Calculated properties

Sc2 Se3 (010) [P2$_{1}$/m, monoclinic], 3.8 Å thick
functional: DFT (PBEsol)
valence band maximum below the vacuum level: 6.05 eV

I3 Y1 [R-3, rhombohedral], 2D form, N = 2 layers
functional: rev-vdW-DF2
calculated band gap E$_{g}$: 2.82 eV